Simulation summary

When Rh on Si's site in 3C-SiC (F-43m) (3C polytype, charge 0, spin 1/2, about C3v symmetry, nucleus: Rh with 4 C at 1.99 to 2.03 Å, part of the defect and with the most spin) is calculated with HSE06, the spin density integrated over the atom's Voronoi cell is 0.352 electrons, the l = 1 component of the spin population in the atom's PAW sphere is 0.045 electrons and the d-projected spin magnetization within the atom's PAW sphere is 0.254 electrons.
When Cu incorporated on the Ga sublattice in zinc-blende GaP (F-43m) (charge -1, spin 1/2, about C1 symmetry, nucleus: P with 1 Cu at 2.29 Å and 3 Ga at 2.33 to 2.36 Å, 2.29 Å from the atom with the most spin) is calculated with r2SCAN on HSE06 geometries, the spin density integrated over the atom's Voronoi cell is 0.098 electrons.
When the H–H complex (H<sub>i</sub>–H<sub>i</sub>) in C-type Y<sub>2</sub>O<sub>3</sub> (charge -1, spin 1/2, about C3 symmetry, nucleus: Y with 6 O at 2.25 to 2.34 Å, 4.44 Å from the atom with the most spin, mean of 3 alike) is calculated with r2SCAN on HSE06 geometries (remark: this charge is never the stable one), the spin density integrated over the atom's Voronoi cell is 0.001 electrons.
We ran DD-PBE0 on HSE06 geometries on the As–S complex (As<sub>Si</sub>–S<sub>Si</sub>) in diamond cubic Si (Fd-3m) (charge 0, spin 1/2, about Cs symmetry, nucleus: Si with 4 Si at 2.35 to 2.36 Å, 3.84 Å from the atom with the most spin, mean of 2 alike) (remark: the cell is far too small for this state) and found that its spin density integrated over the atom's Voronoi cell is 0.009 electrons.
When O on N's site next to Sc on Al's site in wurtzite AlN (P63mc) (charge 0, spin 1/2, about C1 symmetry, nucleus: Sc with 3 N at 2.02 to 2.13 Å and 1 O at 2.14 Å, part of the defect and with the most spin) is calculated with HSE06, the spin density integrated over the atom's Voronoi cell is 0.376 electrons, the site-projected net spin of s character (PAW sphere) is 0.014 electrons, the l = 1 component of the spin population in the atom's PAW sphere is 0.035 electrons and the d-projected spin magnetization within the atom's PAW sphere is 0.257 electrons.
When the O–Si complex (O<sub>As</sub>–Si<sub>As</sub>) in zinc-blende GaAs (charge -1, spin 1/2, about C1 symmetry, nucleus: As with 4 Ga at 2.44 to 2.47 Å, 2.47 Å from the atom with the most spin) is calculated with DD-PBE0 on HSE06 geometries (remark: this charge is never the stable one), the spin density integrated over the atom's Voronoi cell is 0.051 electrons.
When the Ta–Y complex (Ta<sub>Hf</sub>–Y<sub>Hf</sub>) in ordered Hf<sub>0.5</sub>Zr<sub>0.5</sub>O<sub>2</sub> (Pc) (polar orthorhombic phase, Hf and Zr in alternate (001) planes, charge +1, spin 1/2, about C1 symmetry, nucleus: Hf with 7 O at 2.03 to 2.22 Å, 2.21 Å from the atom with the most spin) is calculated with PBEsol on HSE06 geometries (remark: a lower, rearranged state exists), the spin density integrated over the atom's Voronoi cell is -0.011 electrons.
We ran r2SCAN on HSE06 geometries on the N–N complex (N<sub>O</sub>–N<sub>O</sub>) in o-HfO<sub>2</sub> (Pca2<sub>1</sub>) (charge +3, spin 1/2, on the O site with 3 Hf at a mean 2.10 Å and the O site with 4 Hf at a mean 2.18 Å, about C1 symmetry, nucleus: Hf with 5 O at 1.96 to 2.16 Å and 2 N at 2.24 to 2.40 Å, 2.4 Å from the atom with the most spin) (remark: the electron may be partly the host's own) and found that its spin density integrated over the atom's Voronoi cell is 0.053 electrons.
We ran HSE06 on Pd incorporated on the Sn sublattice in rutile SnO<sub>2</sub> (charge -1, spin 1/2, about C2h symmetry, nucleus: Sn with 6 O at 2.05 to 2.08 Å, 3.69 Å from the atom with the most spin, mean of 4 alike) and found that its spin density integrated over the atom's Voronoi cell is 0.001 electrons and its site-projected net spin of s character (PAW sphere) is 0.001 electrons.
We ran HSE06 on Cr incorporated on the Al sublattice in sapphire (Al<sub>2</sub>O<sub>3</sub>) (charge +2, spin 1/2, about C1 symmetry, nucleus: Al with 6 O at 1.82 to 2.05 Å, 2.84 Å from the atom with the most spin) and found that its spin density integrated over the atom's Voronoi cell is 0.004 electrons, its site-projected net spin of s character (PAW sphere) is 0.002 electrons and its l = 1 component of the spin population in the atom's PAW sphere is 0.002 electrons.
We ran DD-PBE0 on HSE06 geometries on Os incorporated on the Ti sublattice in rutile (TiO<sub>2</sub>) (charge 0, spin 1, about D2h symmetry, nucleus: Ti with 6 O at 1.92 to 1.97 Å, 3.59 Å from the atom with the most spin, mean of 4 alike) and found that its spin density integrated over the atom's Voronoi cell is 0.005 electrons.
When the F–N complex (F<sub>O</sub>–N<sub>O</sub>) in hexagonal La<sub>2</sub>O<sub>3</sub> (P-3m1) (charge -1, spin 1/2, on the O site with 6 La at a mean 2.73 Å and the O site with 4 La at a mean 2.39 Å, about Cs symmetry, nucleus: La with 1 N at 2.30 Å and 6 O at 2.38 to 2.83 Å, 6.69 Å from the atom with the most spin) is calculated with HSE06 (remark: this charge is never the stable one; the defect's images may have set the spin's place), the spin density integrated over the atom's Voronoi cell is 0.011 electrons, the site-projected net spin of s character (PAW sphere) is 0.001 electrons, the d-projected spin magnetization within the atom's PAW sphere is 0.007 electrons and the N<sub>f</sub>↑ − N<sub>f</sub>↓ in the atom's PAW sphere is 0.003 electrons.
We ran r2SCAN on HSE06 geometries on the N–vacancy pair (N<sub>Ge</sub>–V<sub>Ge</sub>) in diamond-cubic Ge (Fd-3m) (at the measured lattice, charge -2, spin 1/2, about Cs symmetry, nucleus: Ge with 3 Ge at 2.48 to 2.53 Å, with the most spin, mean of 2 alike) (remark: probably depends on the cell's size; sensitive to the k-mesh) and found that its spin density integrated over the atom's Voronoi cell is 0.158 electrons.
When Co incorporated on the Zr sublattice in monoclinic ZrO<sub>2</sub> (charge 0, spin 5/2, about C1 symmetry, nucleus: Co with 6 O at 1.84 to 2.15 Å, part of the defect and with the most spin) is calculated with HSE06, the spin density integrated over the atom's Voronoi cell is 3.202 electrons, the site-projected net spin of s character (PAW sphere) is 0.002 electrons, the l = 1 component of the spin population in the atom's PAW sphere is 0.007 electrons and the d-projected spin magnetization within the atom's PAW sphere is 3.159 electrons.
When B on Si's site next to S on O's site in α-quartz SiO2 (P3221) (charge +2, spin 1/2, about C1 symmetry, nucleus: Si with 3 O at 1.58 to 1.60 Å and 1 S at 2.36 Å, 2.36 Å from the atom with the most spin) is calculated with r2SCAN on HSE06 geometries, the spin density integrated over the atom's Voronoi cell is -0.004 electrons.
When Sr incorporated on the Ga sublattice in beta-Ga<sub>2</sub>O<sub>3</sub> (C2/m) (charge +2, spin 3/2, on the Ga site with 6 O at a mean 2.00 Å, about Cs symmetry, nucleus: Ga with 4 O at 1.81 to 1.87 Å, 3.89 Å from the atom with the most spin, mean of 2 alike) is calculated with HSE06 (remark: a lower, rearranged state exists; a state with opposed spins is lower; the ground state is unsure), the spin density integrated over the atom's Voronoi cell is -0.003 electrons, the site-projected net spin of s character (PAW sphere) is -0.003 electrons, the l = 1 component of the spin population in the atom's PAW sphere is -0.005 electrons and the d-projected spin magnetization within the atom's PAW sphere is 0.004 electrons.